| Compound | Space group | System | Functional | Remark | Result |
|---|---|---|---|---|---|
| MnP-type NiSi | Pnma, #62 | - | r2SCAN | - | density of states within about 0.2 eV of the Fermi level 0.245 states/eV per atom |
| CoB | Pnma | (001) surface, 7.8 Å film | LDA | - | density of states within about 0.2 eV of the Fermi level 0.810 states/eV per atom |
| Sn | - | (110)-oriented film, ca. 10 Å thick, outermost tin exchanged for indium | PBEsol | doubtful | density of states within about 0.2 eV of the Fermi level 0.443 states/eV per atom |
| FeS | P4/nmm, #129 | - | LDA | - | density of states within about 0.2 eV of the Fermi level 0.536 states/eV per atom; mean Fermi velocity 3.097 10⁵ m/s |